First-principles data

Crystal & Symmetry & System & Theory & Remark & IP [eV] \\
\hline
orthorhombic CaGa$_{2}$O$_{4}$ & P2$_{1}$2$_{1}$2$_{1}$, orthorhombic & (100) slab & PBEsol & - & 5.67 \\
monoclinic AlSnF$_{5}$ & P2$_{1}$, monoclinic & (001) slab & r²SCAN & - & 7.17 \\
orthorhombic MgZn$_{2}$O$_{3}$ & Cmc2$_{1}$, orthorhombic & (100) slab & r²SCAN & - & 6.47 \\
orthorhombic CaTe$_{2}$ & Pnnm, orthorhombic & (101) slab & r²SCAN & - & 5.34 \\
orthorhombic Sr$_{4}$Sb$_{2}$Se & Pbam, orthorhombic & (111) slab & r2SCAN+rVV10 & - & 2.87 \\
trigonal ordered W$_{0.5}$Mo$_{0.5}$S$_{2}$ & P-3m1, trigonal & (0001) slab & r2SCAN+rVV10 & - & 5.35 \\
tetragonal NdPO$_{4}$ & I4$_{1}$/amd, tetragonal & (100) slab & r2SCAN+rVV10 & 4f levels left out & 7.29 \\
hexagonal LiGa$_{3}$SnP$_{4}$ & P6$_{3}$mc, hexagonal & (11-20) slab & r2SCAN+rVV10 & - & 5.00 \\